Computed values

Ca₂NiAgC in P4/mmm, no. 123 was studied in DFT-HSE06, where its formation energy equals -0.09 eV/atom.

Within DFT (LDA), Ca₄Pt₄SiGe₃ in R3, no. 146 (remark: doubtful: it includes the strain energy of another functional's geometry) is found to have a formation energy of -0.88 eV/atom.

BaPt₂Cu₂Au in Cccm, no. 66 was studied in DFT-PBEsol, where its formation energy equals -0.32 eV/atom.

Within PET-MAD-S 1.6 (machine-learned potential), KLaSSe in R3m is found to have a formation energy of -2.19 eV/atom.

Within DFT-r2SCAN, Al₄P₂BiAs in I-4, no. 82 is found to have a formation energy of -0.48 eV/atom.

LaSeO₃F in P2₁/m, no. 11 was studied in DFT-r2SCAN, where its formation energy equals -2.54 eV/atom.

Within DFT-r2SCAN, a freestanding sheet of Ag₂TcBr₆ in R-3, no. 148 (1 layer thick) (remark: doubtful: it includes the strain energy of another functional's geometry) is found to have a formation energy of -0.51 eV/atom.

Mo₂SeTe₃ in Pm, no. 6 was studied in rVV10, where its formation energy equals -0.26 eV/atom.

Within DFT (LDA), Ba₂SnTe₃ in P-3m1, no. 164 (remark: doubtful: it includes the strain energy of another functional's geometry) is found to have a formation energy of -1.24 eV/atom.

Nb₄Mn₄Ru₄Al₃Ga in P-43m, no. 215 was studied in OFR2 (remark: doubtful: it includes the strain energy of another functional's geometry), where its formation energy equals -0.39 eV/atom.

Sr₂WO₅ in C2, no. 5 was studied in WC (remark: doubtful: it includes the strain energy of another functional's geometry), where its formation energy equals -2.72 eV/atom.

Within DFT (LDA), Ca₂Mg₁₀AlGa₃ in C2, no. 5 (remark: doubtful: it includes the strain energy of another functional's geometry) is found to have a formation energy of -0.16 eV/atom.

Within rev-vdW-DF2, MoVSe₄ in Pm, no. 6 is found to have a formation energy of -0.68 eV/atom.

Within r²SCAN+D4+SOC, Cd₃S₂Te in Fdd2, no. 43 (remark: doubtful: it includes the strain energy of another functional's geometry) is found to have a formation energy of -0.72 eV/atom.

Ba₂Ca₂SbBiS in I4mm, no. 107 was studied in DFT-PBEsol, where its formation energy equals -1.38 eV/atom.

Within DFT-HSE06, LaAlTa2O8 in P2 is found to have a formation energy of -3.10 eV/atom.